DFT results

## FeSi4P4 (space group No. 1)
DFT-r2SCAN results
CBM shift per unit temperature at room temperature excluding lattice expansion: -0.14 meV/K
fixed-lattice zero-point renormalisation of the conduction band edge: -41 meV
CB edge energy shift ΔE_c at room temperature excluding lattice expansion: -63 meV

## Ca2Ga2SiO6(OH)2 (space group No. 121)
DFT-r2SCAN results
temperature derivative of the valence band maximum energy at room temperature without thermal expansion: 1.05 meV/K
zero-point renormalization of the valence band maximum at fixed lattice parameters: 631 meV
fixed-lattice ΔE_VBM(300 K): 804 meV

## CdSiSb2 (space group No. 122)
DFT-r2SCAN results
CBM shift per unit temperature at room temperature excluding lattice expansion: -0.12 meV/K
fixed-lattice zero-point renormalisation of the conduction band edge: -12 meV
CB edge energy shift ΔE_c at room temperature excluding lattice expansion: -40 meV

## ordered In0.75Ga0.25N (space group No. 8)
DFT-r2SCAN results
temperature derivative of the valence band maximum energy at room temperature without thermal expansion: 0.12 meV/K
zero-point renormalization of the valence band maximum at fixed lattice parameters: 60 meV
fixed-lattice ΔE_VBM(300 K): 84 meV